Computed values

r2SCAN+D4 gives the (0001) surface of Nd3GaC3 (P63/m) (remark: 4f levels left out) an ionization energy of 3.55 eV. r²SCAN gives a (010)-oriented surface of monoclinic Ag1 Ga1 Hg1 S3 (Cm, No. 8) an ionization energy of 5.97 eV.